Computed values

compound  symmetry  system  method  remark  result
monoclinic NbV2Ga2  C2/m  neutral Nb vacancy defect, 30-atom cell  HSE  -  density of electronic states g(E) within roughly 0.4 eV on either side of the Fermi level 0.448 states/eV per atom
fcc palladium  -  substitutional Sb, 1 in 27  r²SCAN  -  density of electronic states g(E) within roughly 0.4 eV on either side of the Fermi level 1.454 states/eV per atom
SrPt3P  Pm  neutral P vacancy, 30-atom cell  r²SCAN  -  density of electronic states g(E) within roughly 0.4 eV on either side of the Fermi level 0.357 states/eV per atom
hexagonal Hf6GaBi2  P-62m  neutral Hf antisite on the Bi site, 27-atom cell  r²SCAN  -  density of electronic states g(E) within roughly 0.4 eV on either side of the Fermi level 0.550 states/eV per atom
Pt5Al  P4/mmm  -  LDA  -  density of electronic states g(E) within roughly 0.4 eV on either side of the Fermi level 0.998 states/eV per atom
rhombohedral Y8C3NSe4  R-3m  -  MS-B86bl  -  density of electronic states g(E) within roughly 0.4 eV on either side of the Fermi level 0.167 states/eV per atom
monoclinic Sc5BiTe4  C2/m  S replacing Te (site 1 of 2), 1 in 12  r²SCAN+SOC  -  density of electronic states g(E) within roughly 0.4 eV on either side of the Fermi level 0.577 states/eV per atom
cubic TiRuCoGe  F-43m  -  LDA  -  density of electronic states g(E) within roughly 0.4 eV on either side of the Fermi level 0.764 states/eV per atom; spin polarization near the Fermi level 26.05 %; maximum local spin moment 0.716 μ_B
tetragonal ZrTi2Mo  P4/mmm  vanadium replacing Ti, 1 in 16  GGA-PBEsol  -  density of electronic states g(E) within roughly 0.4 eV on either side of the Fermi level 1.411 states/eV per atom
tetragonal VNi2Al3  P4/mmm  neutral interstitial N, 24-atom cell  GGA-PBEsol  -  density of electronic states g(E) within roughly 0.4 eV on either side of the Fermi level 0.502 states/eV per atom
tetragonal Hf2Pd3Ag  P4mm  neutral Hf antisite on the Pd site (next to 1 Ag, 5 Hf and 4 Pd), 24-atom cell  LDA  -  density of electronic states g(E) within roughly 0.4 eV on either side of the Fermi level 0.543 states/eV per atom
monoclinic ZrTi2Al5  C2/m  neutral Zr vacancy defect, 32-atom cell  mBEEF  -  density of electronic states g(E) within roughly 0.4 eV on either side of the Fermi level 0.511 states/eV per atom
trigonal CuPd6AuSn4  P-3m1  -  HSE  -  density of electronic states g(E) within roughly 0.4 eV on either side of the Fermi level 0.272 states/eV per atom
cubic YPd3S4  Pm-3n  -  MS0  -  density of electronic states g(E) within roughly 0.4 eV on either side of the Fermi level 0.276 states/eV per atom
rhombohedral Ti2ZrMoC4  R3m  -  AM05  -  density of electronic states g(E) within roughly 0.4 eV on either side of the Fermi level 0.302 states/eV per atom
tetragonal TiMn2Al  P4/mmm  -  r²SCAN  doubtful  density of electronic states g(E) within roughly 0.4 eV on either side of the Fermi level 0.554 states/eV per atom; spin polarization near the Fermi level -31.81 %; maximum local spin moment 2.586 μ_B
tetragonal Hf3Si2  P4/mbm  Au replacing Hf (4-fold site), 1 in 24  GGA-PBEsol  -  density of electronic states g(E) within roughly 0.4 eV on either side of the Fermi level 0.602 states/eV per atom
rhombohedral Zn3Ga3Al  R-3  neutral Zn antisite on the Ga site, 28-atom cell  r²SCAN  -  density of electronic states g(E) within roughly 0.4 eV on either side of the Fermi level 0.271 states/eV per atom
tetragonal Ga3S4  I4_1/amd  neutral interstitial H, 28-atom cell  BEEF-vdW  -  density of electronic states g(E) within roughly 0.4 eV on either side of the Fermi level 0.230 states/eV per atom
hexagonal Ca2Cu3Ga  P6_3/mmc  neutral Ca vacancy defect, 36-atom cell  HSE  -  density of electronic states g(E) within roughly 0.4 eV on either side of the Fermi level 0.356 states/eV per atom
hexagonal BaPd6Sb4  P-6m2  As replacing Sb (9-fold site), 1 in 12  r²SCAN  -  density of electronic states g(E) within roughly 0.4 eV on either side of the Fermi level 0.469 states/eV per atom
trigonal Y2Pt3PdGa2  P3m1  -  r²SCAN+SOC  -  density of electronic states g(E) within roughly 0.4 eV on either side of the Fermi level 0.471 states/eV per atom
LaNi2In  P63/mmc  Y substituting for La, 1 in 8  r²SCAN+SOC  -  density of electronic states g(E) within roughly 0.4 eV on either side of the Fermi level 0.662 states/eV per atom
cubic gold  Fm-3m  substitutional W, 1 in 27  r²SCAN  -  density of electronic states g(E) within roughly 0.4 eV on either side of the Fermi level 0.462 states/eV per atom